Rb2AuBr in R-3m, No. 166, keeping the Rb2AuCl lattice by r²SCAN (remark: without LO-TO splitting) → top zone-centre optical mode 100 1/cm
PdBr4 in I41md, No. 109 by rev-vdW-DF2 → cell volume per atom 27 Å³ per atom
Pb2SeTe in P-6m2 by HISS+SOC → cell volume per atom 39 Å³ per atom
BaMg2Sb2O8 in R-3, No. 148 by r²SCAN → calculated energy band gap 2.9 eV
SrCaNBr in R3m, No. 160 by LDA → calculated energy band gap 2.1 eV
Pb3SnSTe3 in R3m, No. 160, +1% uniaxial deformation along [0001] by HSE06 → cell volume per atom 32 Å³ per atom
Hf2ZrTiN4 in P-6m2, No. 187 by TM → DOS within ~0.2 eV of EF 0.278 states/eV per atom
HfNbCSn in P-6m2, No. 187, keeping the VNbCSn lattice by HSE06 → calculated energy band gap 0.0 eV